Computed values

At the PBEsol ΔSCF on r2SCAN+rVV10 geometries level, a surface Hf atom (bonded to 4 O and 2 F, and to F of the adsorbate; 1.0 Å below the adsorbate-free surface's top heavy atom) beside intact adsorbed MoF6 on fluorinated monoclinic HfO2(001) surface with 7.6 bridging F atoms per nm² (adsorbed at a surface density of 0.95 × 10¹⁴ per cm²) (remark: its lab check passed, but had no case like this; one of several forms of this termination; the surface is metastable, as it has a lower form; partly dissociated, with a bond stretched by over 18%; at best metastable, as a reacted form is lower; less sure for a transition metal in a compound) shows a ΔBE(Hf 4f7/2) vs. the substrate peak of 0.87 eV. At the transition-state theory on HSE06-D3(BJ)//r2SCAN+rVV10 level, the ligand transfer F* + NbCl5 → Cl* + NbFCl4, which hands Cl to a top Si atom (originally bonded to 3 O and 1 F) on amorphous SiO2 surface with an F coverage of 4.1 nm⁻² (in-plane supercell area: 1.45 nm2) (remark: r2SCAN+rVV10 missed its lab check on barriers; one patch of a glass that a learned potential made; the surface is metastable, as it has a lower form) shows a log10 of the rate per empty site in s⁻¹ for gas-phase reactant at 1 Torr crossing the barrier at 150 °C of -7.8, a log10 of the rate per empty site in s⁻¹ for gas-phase reactant at 1 Torr crossing the barrier at 250 °C of -6.3, a log10 of the rate per empty site in s⁻¹ for gas-phase reactant at 1 Torr crossing the barrier at 350 °C of -5.3, a log10 of the rate constant (s⁻¹) from the adsorbed state at 150 °C of -4.1, a log10 of the rate constant (s⁻¹) from the adsorbed state at 250 °C of -1.0 and a log10 of the rate constant (s⁻¹) from the adsorbed state at 350 °C of 1.0.